Crystal; Symmetry; Functional; Remark; Formation energy [eV per atom]
MgZrRhIn; F-43m; rSCAN; -; -0.5
Al2PdRu; Fm-3m, No. 225; GGA-PBEsol; -; -0.8
LaSc; P-6m2, No. 187; DFT-LDA; -; 0.1
Ta3Ru; Pm-3n; HSE; doubtful: it includes the strain energy of another functional's geometry; -0.4
ScInW2N6; Pm; r²SCAN; -; -0.7
BiScO3; R-3, No. 148; GGA-PBEsol; -; -2.4
Ag5Co; Cmmm, No. 65; GGA-PBEsol; not the ground state; 0.2
CsNaHgF6; P312; r²SCAN; -; -1.9